r2SCAN shifted to the HSE06 gap gives sodium zirconium fluoride (Na2ZrF6) [P21/c] a refractive index at long wavelengths of 1.45, an electronic permittivity of 2.10, a refractive index at 589 nm of 1.46, a birefringence at long wavelengths of 0.011, a birefringence at 589 nm of 0.011 and a Abbe number of 83. r2SCAN+rVV10 gives At6Cs2Pa [Fm-3m] a net magnetic moment of 0.0 μB/atom. DFT-r2SCAN predicts that potassium lanthanum fluoride (KLaF4) [Pnma] has a quadrupole coupling size (La) of 22.3 MHz and a highest NQR line (La) of 4.64 MHz. DFT-r2SCAN gives cobalt nickel germanide (Co2NiGe) [I4/mmm] a formation energy of 0.0 eV/atom. r2SCAN+rVV10 gives the 119Sn Mössbauer spectrum of potassium bismuth tin chloride (KBiSnCl6) [P42nm] an isomer shift against CaSnO3 or SnO2 (Sn) of 4.33 mm/s, a quadrupole splitting (Sn) of 0.18 mm/s, a field gradient Vzz (Sn) of -2.17 ×10²¹ V/m² and a field gradient's asymmetry (Sn) of 0.04. DFT-r2SCAN gives silver palladium sulfide (AgPd2S3) [P-3m1] a bulk over shear modulus of 3.08, a longitudinal sound speed of 3.93 km/s, a transverse sound speed of 1.87 km/s, a mean sound speed of 2.10 km/s, a Debye temperature of 237 K and a minimum lattice thermal conductivity of 0.61 W/(m K). DFT-r2SCAN predicts that TiVMoPt [F-43m] has a reflectance (450 nm) of 64 %, a reflectance (550 nm) of 65 %, a reflectance (633 nm) of 62 % and a reflectance (650 nm) of 62 %. DFT-r2SCAN gives O12P3SbTi [R3c] a mean electron effective mass of 2.90 m_e.